First-principles data

Crystal & Symmetry & Case & Functional & Remark & Surface energy per unit area [J/m^2] \\
\hline
Ir$_2$Mg (10$\bar{1}$0) surface & P6$_3$/mmc & 8.9 Å thick film & optPBE-vdW & doubtful: it includes the strain energy of another functional's geometry & 1.86 \\
VIr2Al8 & Immm & (001) surface, 16.6 Å film & PBEsol & - & 2.13 \\
Co$_4$Fe$_4$NiPt (010) surface & Amm2 & 5.4 Å thick film & PET-OMat-S (machine-learned potential) & - & 2.37 \\
FeNi$_5$ (101) surface & P4/mmm & 11.9 Å thick film & r2SCAN & - & 2.46 \\